Calculated properties

r²SCAN on HSE06 geometries predicts that silver at the hafnium position (Ag_Hf) in monoclinic HfO₂ (#14) (charge 0, spin 1/2, about C1 symmetry, nucleus: O with 3 Hf at 2.07 to 2.15 Å, 2.68 Å from the atom with the most spin) (remark: in a test radical the isotropic part was over 25% off the all-electron value) has an isotropic ¹⁷O hyperfine constant A_iso of -5.02 MHz and an A_dip(¹⁷O) (A∥ = A_iso + 2A_dip) of -5.20 MHz.
HSE06 predicts that a carbon–lanthanum defect pair (C_O–La_Zr) in monoclinic ZrO₂ (charge 0, spin 1/2, on the O site with 4 Zr at a mean 2.21 Å, about C1 symmetry, nucleus: O with 4 Zr at 2.20 to 2.24 Å, 2.72 Å from the atom with the most spin) has an isotropic ¹⁷O hyperfine constant A_iso of -4.80 MHz, an A_dip(¹⁷O) (A∥ = A_iso + 2A_dip) of -2.24 MHz, an eQV_zz/h at the ¹⁷O nucleus of 0.69 MHz, a quadrupole asymmetry parameter of 0.59, a local spin population from Voronoi analysis of 0.013 electrons and a s-orbital spin population in the atom's PAW sphere of 0.001 electrons.
PBEsol on HSE06 geometries gives a gallium–vacancy defect pair (Ga_Al–V_Al) in theta-Al₂O₃ (charge -2, spin 1/2, on the Al site with 4 O at a mean 1.77 Å and the Al site with 4 O at a mean 1.77 Å, about C1 symmetry, nucleus: O with 4 Al at 1.80 to 2.07 Å, 2.62 Å from the atom with the most spin) an isotropic ¹⁷O hyperfine constant A_iso of -4.41 MHz, an A_dip(¹⁷O) (A∥ = A_iso + 2A_dip) of -7.06 MHz, an eQV_zz/h at the ¹⁷O nucleus of -0.88 MHz and a local spin population from Voronoi analysis of 0.041 electrons.
PBEsol on HSE06 geometries gives manganese at the hafnium position (Mn_Hf) in ordered Hf₀.₅Zr₀.₅O₂ (#7) (polar orthorhombic phase, Hf and Zr in alternate (001) planes, charge 0, spin 3/2, about C1 symmetry, nucleus: O with 1 Mn at 1.92 Å, 1 Hf at 2.23 Å and 1 Zr at 2.24 Å, 1.92 Å from the atom with the most spin) an isotropic ¹⁷O hyperfine constant A_iso of 0.07 MHz, an A_dip(¹⁷O) (A∥ = A_iso + 2A_dip) of 4.23 MHz, an eQV_zz/h at the ¹⁷O nucleus of -4.42 MHz and a local spin population from Voronoi analysis of 0.065 electrons.